Calculated properties

Q: What does HISS give for a Si dangling bond (backed by three N) with P in place of the Si near the interface of Si3N4 on the polar faces of GaN (5.1 Å into the amorphous Si3N4 from interface 2, the N face, (000-1), of GaN against Si3N4) (remark: one site in one model; a metastable level in HSE06; the same calculation in HSE06 missed its lab check)?
A: The transition level above valence band of GaN (+1/0) is 1.30 eV.